DFT results

With r2SCAN, we obtain for an O atom (bonded to 2 In and 1 Zn; 3.77 Å from the defect) at interstitial H (charge +1; as a hydroxyl; nearest metals Zn at 2.2 Å, In at 2.5 Å, In at 2.6 Å, Ga at 2.6 Å and In at 2.7 Å) in a-InGaZnO4 (remark: not checked against measurements; a learned potential made the glass; without the cell's charged background, about 0.2 eV higher per unit of positive charge; with the core hole its sign may differ) an initial-state contribution to the O 1s binding energy shift from the average over O atoms in the defect-free film of -0.41 eV and an initial-state contribution to the O 1s binding energy shift, referenced to the same atom with no defect present of 0.10 eV.
With r2SCAN, we obtain for an O atom (bonded to 3 In and 1 Zn; 3.54 Å from the defect) at interstitial H (charge -1; as a hydroxyl; nearest metals Zn at 2.4 Å, Zn at 2.4 Å, Ga at 2.5 Å, Zn at 2.6 Å and Ga at 2.8 Å) in amorphous indium gallium zinc oxide with an atomic ratio of In:Ga:Zn = 4:2:3 (remark: not checked against measurements; a learned potential made the glass; it may ionize in a larger cell; metals trap two of the electrons, and in HSE06 such forms are almost never as stable as charge +1; without the cell's charged background, about 0.2 eV higher per unit of positive charge; with the core hole its sign may differ) an initial-state contribution to the O 1s binding energy shift from the average over O atoms in the defect-free film of 0.12 eV and an initial-state contribution to the O 1s binding energy shift, referenced to the same atom with no defect present of -0.17 eV.